Within MACE-MPA-0 (machine-learned potential), Cu₅Co₆Ga (space group Cmmm) is found to have a shear modulus (Hill average) of 67.95 GPa, a Young's modulus (Hill average) of 178.4 GPa, a Poisson's ratio (Hill average) of 0.313, a longitudinal speed of sound in a polycrystal of 5.301 km/s, a transverse speed of sound in a polycrystal of 2.767 km/s and an elastic Debye temperature of 407.7 K.
Within DFT-r2SCAN, CdZn₃Se₂Te₂ (space group Pmm2) is found to have a bulk modulus of 54 GPa.
Within rev-vdW-DF2, LiCuCl₃ (space group Cmc2₁) is found to have a net moment of 0.20 μB per atom.
Cd2Sn2AsSb3 (space group C2) (-1.5% biaxial strain in the (100) plane) was studied in r²SCANh, where its calculated smallest direct gap equals 0.222 eV.
Within DFT-r2SCAN, TiNi₅ (space group Cmmm) (biaxially strained by -1.5% in the (001) plane) is found to have a longest distance from Ti to its first shell of neighbours of 2.536 Å and a strain normal to the (001) plane of 1.844 %.
Cs₂Sn₂STe₂ (space group C2/m) was studied in DFT-r2SCAN, where its hole mass (harmonic mean over directions) equals 0.179 m_e.
NbOF2 (space group P4/mmm) was studied in MS0, where its volume equals 16.0 Å³ per atom.
Ga2F3 (space group C2/m) was studied in DFT-PBEsol (remark: doubtful: two programs disagree under PBEsol), where its calculated smallest direct gap equals 2.536 eV.
Within DFT-HSE06, ramsdellite TiO2 (space group Pnma) is found to have a longest distance from Ti to its first shell of neighbours of 2.064 Å.
Cd2AuGaSe4 (space group I-42m) was studied in DFT-PBEsol, where its energy of formation equals -0.43 eV per atom.
CaScCuS₃ (space group Cmcm) was studied in MACE-MPA-0 (machine-learned potential), where its volume equals 19.1 Å³ per atom.
Within WC, BaLa₄Y₄ (space group I4/mmm) is found to have a calculated band gap of 0.00 eV.
Sn2Si2CGe3 (space group Cmm2) was studied in revTPSS, where its density of states within about 0.2 eV of the Fermi level equals 0.162 states/eV per atom.
C₂F₆Hg₂O₆S₂ (space group P1̄) (P = 3 GPa) was studied in rVV10, where its calculated smallest direct gap equals 3.199 eV.
Within DFT-HSE06, NbW₄Co₅ (space group P4/mmm) (remark: doubtful: the cells may be in different spin or electronic states, so their differences needn't come from the stated change) is found to have an energy of formation of 0.70 eV per atom.
CaSbS3 (space group R-3) was studied in N12, where its mean electron mass equals 0.93 electron masses.
Ta₃Co₂Mo₄ (space group P3̄m1) was studied in DFT-HSE06, where its net moment equals 0.51 μB per atom.
CoCu₇ (space group P6̄m2) was studied in SevenNet-0 (machine-learned potential), where its shear modulus (Hill average) equals 28.57 GPa, its Young's modulus (Hill average) equals 79.28 GPa, its elastic constant C11 equals 178.2 GPa, its elastic constant C12 equals 113.0 GPa, its elastic constant C13 equals 60.35 GPa and its elastic constant C33 equals 231.2 GPa.
CsTlRuBr₆ (space group F4̄3m) was studied in DFT-r2SCAN, where its volume equals 32.2 Å³ per atom.
Mn₃Pt₅ (space group P2/m) (biaxially strained by -0.5% in the (001) plane) was studied in DFT-PBEsol, where its net moment equals 0.00 μB per atom.
Within PET-OMat-S (machine-learned potential), Zr₄HfWN₆ (space group C2/m) is found to have a volume of 13.6 Å³ per atom.
CdSnCl6 (space group R-3) was studied in PET-OMat-S (machine-learned potential) (remark: without LO-TO splitting), where its top optical phonon equals 286 cm⁻¹.
Within GW (G₀W₀@HSE06), KAgHgS₂ (space group C2/m) ((010) biaxial strain, ε∥ = +3%, ε⊥ = 0) is found to have a calculated band gap of 1.49 eV.
NaNdO₂ (space group R3̄m) (P = 6 GPa) was studied in optPBE-vdW, where its net moment equals 0.75 μB per atom.